First-principles data

compound; system; functional; remark; result
model SiOCH: methylated a-SiO2, 2.8 Si-CH3 nm⁻², 1.4 OH nm⁻²; reaction O-H* + NiCp2 → O-Ni(C5H5)* + CpH (NiCp2 = bis(cyclopentadienyl)nickel), surface cell area 1.45 nm²; HSE06-D3(BJ)//r2SCAN+rVV10; "not checked against measurements; one patch of a glass that a learned potential made; the slab may have a lower form"; "reaction energy (from the separated reactants to the adsorbed products) -0.30 eV; reaction energy (from the separated reactants to the separated products) 0.28 eV; reaction energy (from the separated reactants to the separated products, with the surface annealed) 0.14 eV; desorption energy of the gaseous product 0.58 eV"
Si0.5Ge0.5(100)(2×1) at 1 ML H coverage (one H on each dimer atom); reaction Si-H* + MoO2Cl2 → Si-Cl* + MoHO2Cl, surface cell area 1.22 nm²; optB88-vdW//r2SCAN+rVV10; "not checked against measurements; one random arrangement of the alloy"; "reaction energy (from the separated reactants to the adsorbed products) -0.04 eV; reaction energy (from the separated reactants to the separated products) 0.47 eV; desorption energy of the gaseous product 0.51 eV"
W(110)-(2×1)-O (0.5 ML, threefold hollow sites); "reaction Hf(NMe2)4 → C8H23HfN4* + H* (by C-H scission, on the surface's metal atoms; Hf(NMe2)4 = tetrakis(dimethylamido)hafnium) at a full inhibitor layer of (dimethylamino)trimethylsilane (bound by SiMe3(NMe2) → SiC3H9* + C2H6N*; 1.2 per nm²), surface cell area 1.70 nm²"; rev-vdW-DF2//r2SCAN+rVV10; "not checked against measurements; a product has no bond to the surface, and might desorb"; reaction energy (from the separated reactants to the adsorbed products) -0.04 eV
bare NiAl(110); "reaction Hf(OtBu)4 → C16H35HfO4* + H* (by C-H scission; Hf(OtBu)4 = tetrakis(tert-butoxo)hafnium), 0.92 nm² cell"; r2SCAN+rVV10; not checked against measurements; reaction energy (from the separated reactants to the adsorbed products) -1.38 eV
clean (110) surface of molybdenum; "reaction [C3H4F3S]* + MoO2Cl2 → Cl* + [C3H4F3S]MoO2Cl* at a full inhibitor layer of CF3C2H4SH (bound by CF3C2H4SH → C3H4SF3* + ½ H2; 5.9 per nm²), less one molecule per cell,, surface cell area 1.54 nm²"; optB88-vdW//r2SCAN+rVV10; "not checked against measurements; the reference layer relaxed to a lower form"; reaction energy (from the separated reactants to the adsorbed products) -2.49 eV
amorphous WO3 with 4.1 OH per nm² (a model of tungsten's native oxide), carrying the product of MoO2(acac)2 → MoO2(acac)* + acac*; reaction MoO2(acac)* + H2 → (MoO2(acac)·H2)* (with its H-H bond parted), 1.46 nm² cell; rev-vdW-DF2//r2SCAN+rVV10; "not checked against measurements; one patch of a glass that a learned potential made; other bonds change too; the path was followed in a higher electronic state; the precursor's own reaction is doubtful"; reaction energy (from the separated reactants to the adsorbed products) 0.05 eV
clean TiN(100); "reaction Ru(EtCp)2 → C14H17Ru* + H* (by C-H scission, on the surface's metal atoms; Ru(EtCp)2 = bis(ethylcyclopentadienyl)ruthenium) at a full inhibitor layer of benzaldehyde (bound by benzaldehyde → benzaldehyde*; 2.2 per nm²), surface cell area 1.78 nm²"; rev-vdW-DF2//r2SCAN+rVV10; "not checked against measurements; its electronic state is in doubt; other bonds change too"; reaction energy (from the separated reactants to the adsorbed products) 0.80 eV
amorphous MoO3 with 4.1 OH per nm² (a model of molybdenum's native oxide); "reaction C4H9S* + H2O → BuSH + OH* at a full inhibitor layer of butanethiol (bound by BuSH + OH* → C4H9S* + H2O; 4.1 per nm²), 1.46 nm² cell"; optB88-vdW//r2SCAN+rVV10; "r2SCAN+rVV10 missed its lab check on layers' densities and losses; one patch of a glass that a learned potential made"; reaction energy (from the separated reactants to the separated products) 0.36 eV